DFT results

At the r²SCAN+rVV10 level, LaRu2(111) [Fd-3m] on a LiO(0001) [P63/mmc] substrate shows a smallest cross-interface atomic separation of 1.78 Å and an interface dipole Δ of -0.14 eV.

At the r2SCAN meta-GGA level, Ti on AlSb(001) shows a specific interfacial energy of 0.11 J m-2.

At the r2SCAN meta-GGA level, the hydrogen interstitial at the interface between In0.5Ga0.5P and the GaAs(001) substrate (2D concentration of 1.56×10¹⁴ atoms per cm²) shows an interstitial energy in the GaAs interior with respect to the main interface site of 0.21 eV, an energy at an interstitial site in the interface with respect to the main interfacial site of 0.00 eV and an interstitial energy in the In0.5Ga0.5P interior with respect to the main interface site of -0.05 eV.

At the r²SCAN+rVV10 with HSE06 band edges level, the ScAlN2(100) [Pmc21] [wurtzite (11-20)]/Ta3N5(001) [Cmcm] heterojunction shows a valence-band edge of ScAlN2 above that of Ta3N5 of 0.52 eV and a conduction-band edge of ScAlN2 above that of Ta3N5 of 2.49 eV.

At the r²SCAN+rVV10 with HSE06 band edges level, the ZrOS(110) [P213]/ZrMo2O8(001) [C2/c] heterojunction shows a valence-band edge of ZrOS above that of ZrMo2O8 of 2.55 eV and a conduction-band edge of ZrOS above that of ZrMo2O8 of 1.70 eV.

According to r²SCAN+rVV10 with HSE06 band edges, the GaP(110) [F-43m]/XeIF7(112) [I4/m] heterojunction has a valence-band edge of GaP above that of XeIF7 of 2.99 eV and a conduction-band edge of GaP above that of XeIF7 of 0.51 eV.

At the r²SCAN+rVV10 level, Pm-3m TaIr3(100) on I41/amd TiO2(112) shows a smallest cross-interface atomic separation of 1.88 Å and an interface dipole Δ of -0.81 eV.

According to r²SCAN+rVV10, Pm-3m PdCu3(100) on P63/mmc GaS(0001) has a smallest cross-interface atomic separation of 2.38 Å and an interface dipole Δ of 0.60 eV.

At the r²SCAN+rVV10 with HSE06 band edges level, the MoS2(0001) [P63/mmc]/CsF(100) [Fm-3m] heterojunction shows a valence-band edge of MoS2 above that of CsF of 1.10 eV and a conduction-band edge of MoS2 above that of CsF of -4.80 eV.

At the r²SCAN+rVV10 level, Pnma Cd2GeAs4(001) on P3121 Te(10-10) shows a W_sep of 0.26 J m-2, a smallest cross-interface atomic separation of 2.57 Å and an interface dipole Δ of 0.03 eV.

At the r²SCAN+rVV10 level, LaPd3(100) [Pm-3m] on a MgGeAs2(001) [I-42d] substrate (remark: this method failed a lab check: work of separation) shows a W_sep of 2.73 J m-2.

According to r²SCAN+rVV10 with HSE06 band edges, a TaC(100) [Fm-3m]/HfO2(111) [Fm-3m] stack (remark: this method failed a lab check: a barrier's change between two metals on one substrate) has a Schottky barrier to the conduction band of 1.02 eV and a Schottky barrier to the valence band of 4.41 eV.

According to r2SCAN meta-GGA, a NbNi3/In2AsP(110) stack has a specific interfacial energy of 0.60 J m-2.

At the r²SCAN with HSE06 band edges level, Mo2S3 on Ga2AsSb(001) (remark: this method failed its lab check) shows a Schottky barrier to the conduction band of 0.37 eV and a Schottky barrier to the valence band of 0.04 eV.

According to r²SCAN+rVV10 with HSE06 band edges, a Pd(111) [Fm-3m]/V2O5(001) [P21/m] stack (remark: this method failed a lab check: a barrier's change between two metals on one substrate) has a Schottky barrier to the conduction band of 0.35 eV and a Schottky barrier to the valence band of 2.48 eV.

According to r²SCAN+rVV10 with HSE06 band edges, the AlP(100) [F-43m]/PbSb2O6(10-12) [P-31m] heterojunction has a valence-band edge of AlP above that of PbSb2O6 of 0.93 eV and a conduction-band edge of AlP above that of PbSb2O6 of -0.02 eV.

At the r²SCAN+rVV10 level, ScAlO3(001) [Pnma] on a CuAlS2(110) [I-42d] substrate shows a W_sep of 1.66 J m-2, a smallest cross-interface atomic separation of 1.76 Å and an interface dipole Δ of -0.87 eV.

At the r²SCAN+rVV10 level, CuAu(101)/IrO2(100) shows a W_sep of 2.17 J m-2, an interfacial work of adhesion (bounded above by 2γ of the metal) of 2.17 J m-2 and an interfacial spacing d of 1.69 Å.

At the r²SCAN with HSE06 band edges level, a MoSi2/3C-SiC(110) stack (remark: this method failed its lab check) shows a Schottky barrier to the conduction band of 0.62 eV and a Schottky barrier to the valence band of 1.60 eV. In experiments on MoSi2 on SiC (6H), the Schottky barrier for electrons is 1 eV ((0001) face, n-type, Si-face, as-deposited sputtered contact).

At the r²SCAN+rVV10 level, W(110) on TiSi2(001) (C54 structure) (remark: this method failed its lab check) shows a W_sep of 4.90 J m-2, an interfacial work of adhesion (bounded above by 2γ of the metal) of 4.90 J m-2 and a θ_c of 75 deg.

According to r²SCAN+rVV10 with HSE06 band edges, a Ni2Si(100) [Pnma]/GeAsSe(001) [Pnna] stack (remark: this method failed a lab check: a barrier's change between two metals on one substrate) has a Schottky barrier to the conduction band of 0.73 eV and a Schottky barrier to the valence band of 1.55 eV.

According to r²SCAN+rVV10, Pm-3m RuAl(110) on Cmm2 V2MoO8(010) has a smallest cross-interface atomic separation of 1.77 Å and an interface dipole Δ of -1.86 eV.

According to r²SCAN+rVV10, Ni(001)/SrMoO4(001) (remark: this method failed a lab check: a work of adhesion's change between two substrates) has a W_sep of 1.22 J m-2, an interfacial work of adhesion (bounded above by 2γ of the metal) of 1.22 J m-2 and a θ_c of 126 deg.

At the r²SCAN with HSE06 band edges level, NiSb2 on β-Ga2O3(001) (remark: this method failed its lab check) shows a Schottky barrier to the conduction band of 0.86 eV and a Schottky barrier to the valence band of 3.33 eV.